Formula; Space group; Case; lab value; Method; Remark; Result
TiO₂; No. 227; -; TiO2 (phase not stated): static permittivity 87 (ceramic, at about 10 MHz, commercial substrate); DFT (PBEsol); -; static dielectric constant 7.2
GaCu₃Zr₂; No. 166; -; -; r2SCAN meta-GGA; -; volume 15.6 Å^3/atom
Ca₆La₃SrBaK; No. 107; -; -; r²SCAN+rVV10+SOC; -; DOS near E_F (about ±0.4 eV) 1.334 states/eV per atom
ordered Ga₀.₂Al₀.₈N; No. 82; -; -; PET-MAD-S 1.6 (machine-learned potential); without LO-TO splitting; highest phonon wavenumber at q = 0 (without LO–TO splitting) 728 cm⁻¹
PtZrS₃Se; No. 8; -; -; optB88-vdW; doubtful: the gap is so narrow that the bands may be inverted; reciprocal of the direction-averaged inverse hole effective mass 0.517 m0
Ti2W2N3; I4/mmm; -; -; HSE06 hybrid DFT; -; formation energy -1.01 eV/atom
Ca2Cu2In; Immm; on the lattice of Ba2Cu2In; -; r2SCAN meta-GGA; -; wavenumber of the lowest-lying optical phonon at the Brillouin zone centre (negative if imaginary) 63.23 cm⁻¹
WLuO₄; No. 13; (010)-plane biaxial strain: +1.6%; -; r2SCAN meta-GGA; -; "distance from Lu to its farthest first-shell neighbor 2.297 Å; ε_zz (z normal to the (010) plane) -1.908 %"
BaGa3Mg; I4mm; -; -; r2SCAN meta-GGA; without LO-TO splitting; highest phonon wavenumber at q = 0 (without LO–TO splitting) 249 cm⁻¹
PtCu3; Cmmm; -; -; OFR2; -; volume 12.5 Å^3/atom
SnS₂; No. 227; +5.4% [001]/[110] shear strain; unstrained SnS2 (CdI2 type, P-3m1): smallest direct gap 2.88 eV (single crystal, forbidden direct transitions, optical absorption); HISS; -; calculated minimum vertical band gap 2.294 eV
MoNbTiGe; No. 99; -; -; r2SCAN meta-GGA; -; formation energy -0.36 eV/atom